{"formula": "(101)-oriented alpha-cristobalite SiO₂ with 4.9 Q3 Si-OH surface sites per nm²", "case": "band of the bend of OH bonded to Si (mixed with the Si-O stretch of O bonded to Hf and Si; the lower in wavenumber of 2 such; one mode per cell) at the reacting site after the step Hf-O-H* + SiH(NMe2)3 → Hf-O-SiH(NMe2)2* + HNMe2 (earlier: HfCl4 binds at O-H and loses Cl as HCl, then H2O replaces the grafted group's Cl with OH, releasing HCl (three times)), computational cell 1.6 nm² in area", "xc": "r2SCAN+rVV10", "remark": "such values missed their lab check in r2SCAN+rVV10; the product may have lower forms", "harmonic vibrational wavenumber ν̃ [cm⁻¹]": 1042}